DFT results

amorphous Ga-Zn-O with Ga:Zn = 2:1, Ga atom (bonded to 4 O; 3.33 Å from the defect) at an O vacancy holding two H (charge 0; as two H on metals; the missing O was bonded to 3 Ga; nearest metals Ga at 1.8 Å, Ga at 2.1 Å, Ga at 2.2 Å, Zn at 3.4 Å and Ga at 3.5 Å) / HSE06 on r2SCAN geometries (remark: such values missed their lab check; a learned potential made the glass) / ⁷¹Ga quadrupolar coupling constant C_Q: 18.2 MHz
non-polar orthorhombic (Pbcn) HfO2 with N on 1.56% of the anion sites and H on 1.56% of the anion sites, fully relaxed Hf₃₂O₆₂NH supercell / PBEsol (remark: not checked against measurements) / short lattice constant of the pseudocubic cell: 4.912 Å / median of the three pseudocubic lattice parameters: 5.200 Å / max(apc, bpc, cpc): 5.707 Å
reactant complex of the gas-phase abstraction Cu(P(CH3)3)(acac) + Cl → Cu(P(CH2)(CH3)2)(acac) + HCl, doublet; acac: acetylacetonate / ωB97X-D3(BJ) / entropy relative to the separated reactants at 298 K and 1 bar: -130.0 J/(mol K) / d(Cu–Cl) of the additional bond between the reactants: 2.23 Å / bond order (Mayer) of the additional Cu···Cl bonding interaction between the reactants: 0.79 / overall charge on the first reactant's atoms by Hirshfeld (stockholder) partitioning: 0.42 e / sum of atomic spin populations over the first reactant: 0.87
rock salt MgO, titanium-for-magnesium substitution next to a nitrogen-for-oxygen substitution, ground-state structure at each charge state q / r2SCAN (remark: the supercell may bias an open shell's anisotropy; not checked against measurements) / biaxial strain coefficient of the defect formation energy ((001) plane, tensile positive), lowest value over all orientations, charge state -1, Fermi energy at the valence-band edge: -130 meV/% / biaxial strain coefficient of the defect formation energy ((001) plane, tensile positive), highest value over all orientations, charge state -1, Fermi energy at the valence-band edge: -93 meV/% / strain sensitivity of the defect formation energy under [110] uniaxial tensile stress, signed minimum over orientations (q = -1, Fermi level at VBM): -62 meV/% / maximum strain derivative of the defect formation energy over orientations, uniaxial tension along [110], charge state -1, Fermi level at the VBM: -44 meV/%
8-formula-unit PbTiO₃ perovskite supercell with 2 Zr substituted for Ti, one quasi-random supercell, stress: none, space group: P4mm, pseudocubic axes: a ≤ b ≤ c / PBEsol (remark: not checked against measurements; functionals give different forms of the perovskite cell; includes local shifts around the defects) / average Ti polar off-centering along a: 0.000 Å / mean polar displacement Δ_Ti along b: 0.000 Å / site-averaged Ti polar displacement δc: 0.375 Å
Mo (Im-3m), Cu-F pair (Cu on Mo's site and F off-centre on a vacant Mo site), 108-site supercell, 3.29 Å apart, on lattice sites 2.73 Å apart, sharing 1 host neighbour, F beside 5 Mo / r2SCAN / d_min(F-Mo): 2.19 Å / offset Δr(F) from the lattice site: 1.04 Å
H/Zr(0001) (single adatom) / transition-state theory on PBEsol (remark: the same calculation in r2SCAN+rVV10 missed its lab check on barriers) / per-path rate constant for hopping in the lowest-barrier direction at 25 °C: 1.6e+08 s⁻¹ / per-path rate constant for hopping in the lowest-barrier direction at 100 °C: 1.6e+09 s⁻¹ / per-path rate constant for hopping in the lowest-barrier direction at 250 °C: 2.4e+10 s⁻¹ / per-path rate constant for hopping in the lowest-barrier direction at 400 °C: 1.1e+11 s⁻¹
fluorinated (-111) surface of monoclinic HfO₂ with 18.3 F atoms per nm², reaction HfBr3* + F* + HBr(g) → HfBr4* + HF(g) at a top Hf atom (originally bonded to 6 F; already out on the surface, 6.3 Å from its lattice site), surface: rebuilt, cell area: 1.31 nm² / r2SCAN+rVV10 (remark: not checked against measurements; a state may be metastable; the surface has many rebuilt forms, and lower ones may exist; the surface is metastable, as it has a lower form) / ΔE_uptake of the ligand: 0.55 eV
tellurantimony (Sb₂Te₃), boron-for-tellurium substitution, substitutional on Wyckoff site 6c, surrounded by 3 antimony atoms at a mean 3.00 Å, atoms taken from and returned to the pure elements / rev-vdW-DF2 with HSE06 band edges (remark: an unsure finite-size correction; not checked against measurements) / equilibrium charge state for a mid-gap Fermi level: -1 e
formation of Ta(CH₃O)₄(NH₂)* and CH₃OH* from Ta(CH₃O)₅(NH₂)* and H* on the nitrogen-terminated (10-11) facet of ε-TaN / harmonic transition-state theory on optB88-vdW//rev-vdW-DF2 (remark: the same calculation in rev-vdW-DF2 missed its lab check on barriers; a bond is so stretched that an adsorbate may be little more than its pieces) / log10 of the reverse rate coefficient in s⁻¹ per surface site at 300 °C, for unit coverages of the reacting species: -5.1
cubic diamond (C), tungsten on a lattice site, charge +1, spin 1/2, about D2d symmetry, nucleus: C with 4 C at 1.53 to 1.55 Å, 4.38 Å from the atom with the most spin, mean of 8 alike / r2SCAN on HSE06 geometries / Voronoi spin population of the atom: 0.000 electrons
amorphous In-Ga-Zn oxide (In:Ga:Zn = 1:4:1), Ga atom (with a share of the trapped electrons; neighbours O at 1.92, 1.93, 2.11 and 2.11 Å; nearest metal Ga at 2.48 Å; 2.54 Å from the defect) at an O vacancy holding one H (charge -1; as H on metal; the missing O was bonded to 1 In and 3 Ga; nearest metals Ga at 1.8 Å, Ga at 2.0 Å, In at 2.5 Å, Ga at 2.5 Å and Ga at 3.1 Å) / HSE06 ΔSCF on r2SCAN geometries (remark: not checked against measurements; a learned potential made the glass; metals trap two of the electrons, and in HSE06 such forms are almost never as stable as charge +1; without the cell's charged background, about 0.2 eV higher per unit of positive charge) / Ga 2p core-level binding energy shift relative to the Ga average in the defect-free film: -0.73 eV
SiH₂CH₃ on the Ni-terminated (100) surface of δ-Ni₂Si (axes b < a < c) bearing 7.6 CH₃ species per nm², periodic surface cell of 1.05 square nanometres / rev-vdW-DF2 (remark: the surface itself rearranges; the layer rearranges into a higher form than its reference, and a lower one may exist; the search may have missed a lower arrangement of the layer) / shortest Si–Ni bond length between adsorbate and surface: 2.27 Å / shortest H–Ni bond length between adsorbate and surface: 1.62 Å / d_max(C-H) within the adsorbate: 1.10 Å / length of the C–Si bond in the adsorbed state: 1.89 Å / d_max(Si-H) within the adsorbate: 1.66 Å
normal Ge–Ge bond in the vicinity of the Ge(001)-GeO₂ interface (model no. 2), 0.0 Å into the Ge from interface 1, total charge 0, reaction: Ge-Ge + H2 → Ge-H + H-Ge / HISS (remark: one path at one site in one model; not checked against measurements) / energy of the initial state with respect to the neutral site plus free H₂: 0.30 eV / ETS − E(site⁰) − E(H₂, gas): 2.74 eV / energy of the reaction-path end point relative to the neutral site and H₂ at infinite separation: 0.82 eV
alpha-Al₂O₃ (R-3c, rhombohedral), germanium-for-aluminum substitution next to a calcium-for-aluminum substitution, charge -1, spin 1/2, about C3 symmetry, nucleus: Al with 6 O at 1.84 to 1.99 Å, 3.51 Å from the atom with the most spin, mean of 3 alike / HSE06 (remark: this charge is never the stable one; the isotropic part lacks core polarization) / principal ²⁷Al hyperfine coupling of smallest magnitude: 6.66 MHz / intermediate-magnitude principal component of A(²⁷Al): 7.07 MHz / largest-magnitude principal component of A(²⁷Al): 8.88 MHz
initially bare amorphous InGaZnO4, then modified (O replaced by 2 F: 7.7 per nm²), recoil ejection of In from the surface, kick along the outward normal to the In atom, which has 2 In-O and 4 In-F bonds to the surface and lies 1.78 Å below the highest atom, 1.16 nm² cell at 0 K, one trajectory after a recoil of 8.822 eV, the departing fragment being the kicked atoms with any ligands that hung on them, less any that have broken away / r2SCAN molecular dynamics (remark: may be off, as the trajectory didn't conserve energy well; a learned potential made the glass) / maximum restoring force on the departing fragment: 4.46 eV/Å / Δz at F_max for the departing fragment: 0.64 Å